Within HSE06, Ga2Al4P3Sb3 (space group P-4m2) (-2.4% biaxial strain in the (001) plane) is found to have a volume of 23.8 Å³ per atom. MnCoF6 (space group R-3) was studied in r²SCAN (remark: not the ground state), where its volume equals 11.8 Å³ per atom.